Computed values

At the r2SCAN level, BiIrLi2O6 (space group R3, #146) shows a magnetisation of 0.21 T. According to r2SCAN, Fe6CoIr (space group Cmmm) has a magnetisation of 2.32 T and a spin polarisation at Fermi level of -16 %. According to r2SCAN, Li2O6PaU (space group R-3, #148) has a magnetisation of 0.090 T. According to r2SCAN+U, La12Ni6O25 (space group C222, #21) has a magnetisation of 0.071 T and a spin polarisation at Fermi level of 25 %.